r2SCAN predicts that CsCl-type RhY (at 2 GPa) (remark: without LO-TO splitting) has a top zone-centre optical mode of 151 cm⁻¹.